Calculations on Pr₃Si₂O₇Cl₃ (P2₁, No. 4) with r2SCAN yield a Kurtz–Perry effective second-harmonic generation coefficient d_KP of 1.18 pm/V, a maximum SHG coefficient d for parallel pump and harmonic polarizations of 2.05 pm/V and a Miller coefficient of 0.066 pm/V.

With r2SCAN, we obtain for α-Si3N4 (P31c) a Kurtz–Perry effective second-harmonic generation coefficient d_KP of 0.49 pm/V, a maximum SHG coefficient d for parallel pump and harmonic polarizations of 0.69 pm/V and a Miller coefficient of 0.017 pm/V.

With r2SCAN, we obtain for taaffeite (Al₈BeMg₃O₁₆) a Kurtz–Perry effective second-harmonic generation coefficient d_KP of 0.03 pm/V, a maximum SHG coefficient d for parallel pump and harmonic polarizations of 0.08 pm/V and a Miller coefficient of 0.004 pm/V.

Calculations on Sr-åkermanite (Sr2MgSi2O7) (P-421m) with r2SCAN yield a Kurtz–Perry effective second-harmonic generation coefficient d_KP of 0.01 pm/V, a maximum SHG coefficient d for parallel pump and harmonic polarizations of 0.02 pm/V and a Miller coefficient of 0.002 pm/V.

Calculations on Si₂CN₄ (Aea2, No. 41) with r2SCAN yield a Kurtz–Perry effective second-harmonic generation coefficient d_KP of 0.77 pm/V.

With r2SCAN, we obtain for κ-alumina a Kurtz–Perry effective second-harmonic generation coefficient d_KP of 0.10 pm/V, a maximum SHG coefficient d for parallel pump and harmonic polarizations of 0.17 pm/V and a Miller coefficient of 0.011 pm/V.

Calculations on chalcopyrite copper aluminum diselenide with r2SCAN yield a Kurtz–Perry effective second-harmonic generation coefficient d_KP of 1.62 pm/V, a maximum SHG coefficient d for parallel pump and harmonic polarizations of 2.21 pm/V and a Miller coefficient of 0.008 pm/V.

Calculations on low-cristobalite aluminum phosphate with r2SCAN yield a Kurtz–Perry effective second-harmonic generation coefficient d_KP of 0.09 pm/V, a maximum SHG coefficient d for parallel pump and harmonic polarizations of 0.12 pm/V and a Miller coefficient of 0.058 pm/V.

Calculations on Al₂Cu₂TeSe₃ (C2, No. 5) with r2SCAN yield a Kurtz–Perry effective second-harmonic generation coefficient d_KP of 9.19 pm/V and a maximum SHG coefficient d for parallel pump and harmonic polarizations of 16.1 pm/V.

With r2SCAN, we obtain for aluminum monoxycarbide (I-42d, No. 122) a Kurtz–Perry effective second-harmonic generation coefficient d_KP of 1.11 pm/V, a maximum SHG coefficient d for parallel pump and harmonic polarizations of 1.52 pm/V and a Miller coefficient of 0.016 pm/V.

Calculations on zinc silicate (I-42m, No. 121) with r2SCAN yield a Kurtz–Perry effective second-harmonic generation coefficient d_KP of 0.05 pm/V, a maximum SHG coefficient d for parallel pump and harmonic polarizations of 0.07 pm/V and a Miller coefficient of 0.006 pm/V.